Calculated properties

1. Ga3Al3N5P in No. 156: PET-MAD-S 1.6 (machine-learned potential) lowest zone-center optical phonon frequency (negative if imaginary) 72.73 1/cm
2. Cd2AsCl in No. 156, (0001) biaxial strain, ε = +2%: DFT-PBE energy difference ΔE with respect to the unstrained lattice 5.627 meV atom⁻¹, average in-plane stress (tensile positive) 1.389 GPa